Au6Cu in No. 123 was studied in DFT (LDA), where its electronic density of states near the Fermi level (within about 0.2 eV) equals 0.281 states/eV per atom.
Ir2Ni in No. 71 was studied in AM05, where its electronic density of states near the Fermi level (within about 0.2 eV) equals 1.091 states/eV per atom and its average vF equals 3.758 10⁵ m/s.
Within hybrid DFT (HSE06), TiNbSb in No. 107 is found to have an electronic density of states near the Fermi level (within about 0.2 eV) of 0.423 states/eV per atom and an average vF of 4.897 10⁵ m/s.
BaPdSiGe2 in I4mm (+3% biaxial strain in the (100) plane) was studied in MS0, where its electronic density of states near the Fermi level (within about 0.2 eV) equals 0.356 states/eV per atom, its energy difference ΔE with respect to the unstrained lattice equals 12.63 meV atom⁻¹ and its average in-plane stress (σxx + σyy)/2 (tensile > 0) equals 2.943 GPa.